First-principles data

When gaseous SbMe2(NEt2) is calculated with PBE0-D3(BJ), the dipole moment is 0.63 D, the HOMO energy is -5.87 eV, the theoretical HOMO-LUMO gap is 5.61 eV, the zero-point energy is 553.1 kJ/mol, the standard entropy at 298 K is 475 J/(mol K) and the harmonic wavenumber of the strongest infrared band is 3113 cm-1.

We ran ωB97M-V without VV10//ωB97X-D3(BJ) on gaseous MnOF (name: fluorooxomanganese) (remark: spin-contaminated) and found that its dipole moment is 0.04 D.

When gaseous Ti(CH3)F3 is calculated with ωB97X-D3(BJ), the dipole moment is 1.60 D.

We ran PBE0-D3(BJ) on gaseous GaF3(NH3) and found that its dipole moment is 6.48 D, its HOMO energy is -10.45 eV, its theoretical HOMO-LUMO gap is 9.12 eV, its zero-point energy is 119.4 kJ/mol, its standard entropy at 298 K is 351 J/(mol K) and its harmonic wavenumber of the strongest infrared band is 705 cm-1.